Computed values

Sn-119 Mossbauer data on Ba2Rh4SnSb3 (space group P-4m2, No. 115) was studied in r2SCAN, where its Sn isomer shift relative to CaSnO3 or SnO2 equals 1.88 mm/s, its quadrupolar splitting for Sn equals 1.15 mm/s, its Sn-site Vzz equals -13.8 ×10²¹ V/m² and its asymmetry parameter of the electric field gradient at Sn equals 0.00.
Within r²SCAN+rVV10, Sn-119 Mossbauer data on BaSn3As3 (space group R-3, No. 148) is found to have a Sn isomer shift relative to CaSnO3 or SnO2 of 2.57 mm/s, a quadrupolar splitting for Sn of 0.53 mm/s, a Sn-site Vzz of -5.68 ×10²¹ V/m² and an asymmetry parameter of the electric field gradient at Sn of 0.92.
Within r²SCAN+rVV10, Sn-119 Mossbauer data on Ag2SnTe2 (space group Pm, No. 6) is found to have a Sn isomer shift relative to CaSnO3 or SnO2 of 3.55 mm/s, a quadrupolar splitting for Sn of 0.61 mm/s, a Sn-site Vzz of -7.33 ×10²¹ V/m² and an asymmetry parameter of the electric field gradient at Sn of 0.25.
Sn-119 Mossbauer data on Y2Ir4Ga3Sn (space group P-4m2, No. 115) was studied in r2SCAN, where its Sn isomer shift relative to CaSnO3 or SnO2 equals 1.51 mm/s, its quadrupolar splitting for Sn equals 0.37 mm/s, its Sn-site Vzz equals -4.44 ×10²¹ V/m² and its asymmetry parameter of the electric field gradient at Sn equals 0.00.
Sn-119 Mossbauer data on RbSnCl3 (space group Pnma, No. 62) was studied in r²SCAN+rVV10, where its Sn isomer shift relative to CaSnO3 or SnO2 equals 3.87 mm/s, its quadrupolar splitting for Sn equals 1.33 mm/s, its Sn-site Vzz equals -15.8 ×10²¹ V/m² and its asymmetry parameter of the electric field gradient at Sn equals 0.26.
Sn-119 Mossbauer data on Hf6InSn (space group P4/mmm, No. 123) was studied in r2SCAN, where its Sn isomer shift relative to CaSnO3 or SnO2 equals 1.39 mm/s, its quadrupolar splitting for Sn equals 0.05 mm/s, its Sn-site Vzz equals -0.61 ×10²¹ V/m² and its asymmetry parameter of the electric field gradient at Sn equals 0.00.
Sn-119 Mossbauer data on MgRuPtSn (space group Pmmm, No. 47) was studied in r2SCAN, where its Sn isomer shift relative to CaSnO3 or SnO2 equals 1.28 mm/s, its quadrupolar splitting for Sn equals 0.96 mm/s, its Sn-site Vzz equals -11.4 ×10²¹ V/m² and its asymmetry parameter of the electric field gradient at Sn equals 0.31.
Sn-119 Mossbauer data on BaSn(AsO4)2 (space group C2/m, No. 12) was studied in r2SCAN, where its Sn isomer shift relative to CaSnO3 or SnO2 equals -0.07 mm/s, its quadrupolar splitting for Sn equals 0.39 mm/s, its Sn-site Vzz equals -4.69 ×10²¹ V/m² and its asymmetry parameter of the electric field gradient at Sn equals 0.11.